Compound & Symmetry & System & Functional & Remark & Isotropic ¹⁷O hyperfine coupling a [MHz] & Axial ¹⁷O hyperfine coupling b (A∥ = a + 2b) [MHz] \\
\hline
HfO2 & Pca21 & C on O's site next to F on O's site, charge +2, spin 1/2, on the O site with 3 Hf at a mean 2.10 Å and the O site with 3 Hf at a mean 2.10 Å, about C1 symmetry, nucleus: O with 3 Hf at 2.04 to 2.12 Å, 2.71 Å from the atom with the most spin & r²SCAN on HSE06 geometries & the electron may be partly the host's own; in a test radical the isotropic part was over 25% off the all-electron value & -9.17 & -3.42 \\
alpha-Al$_2$O$_3$ & - & manganese replacing aluminum (Mn$_{\mathrm{Al}}$), charge 0, spin 2, about C1 symmetry, nucleus: O with 3 Al at 1.88 to 2.01 Å and 1 Mn at 1.95 Å, 1.95 Å from the atom with the most spin & r²SCAN on HSE06 geometries & in a test radical the isotropic part was over 25% off the all-electron value & 0.47 & 1.71 \\